DFT results

According to rev-vdW-DF2, C54-TiSi$_{2}$(111), Si-terminated: cyclo[CH(SiCl)CHCHCHCH]* → cyclo[CH(Si)CHCHCHCH]* + Cl* has a chlorine-silicon distance in the activated complex (bond being broken) of 2.75 Å, a magnitude of the imaginary frequency at the transition state in the rigid-slab approximation of 68 cm-1, a transition-state net Bader charge of the adsorbate of -1.68 e and a ZPE correction to the forward barrier of -0.02 eV.

According to rev-vdW-DF2, surface decomposition of SiCl$_{2}$I* to SiClI* + Cl* on the Si termination of Mo$_{3}$Si(110) has a chlorine-silicon distance in the activated complex (bond being broken) of 3.16 Å, a magnitude of the imaginary frequency at the transition state in the rigid-slab approximation of 83 cm-1, a transition-state net Bader charge of the adsorbate of -0.59 e and a ZPE correction to the forward barrier of -0.02 eV.